[r²SCAN] Y2Ni16Ga (space group R3m): magnetization M = 0.34 Bohr magnetons per atom
[r²SCAN] Mn2Co2NiPtAl2 (space group P-4m2): magnetization M = 1.25 Bohr magnetons per atom
[r²SCAN] V2Te3 (space group R-3c): magnetization M = 0.81 Bohr magnetons per atom
[r²SCAN+U] KPu(PO4)2 (space group C2/m): magnetization M = 0.25 Bohr magnetons per atom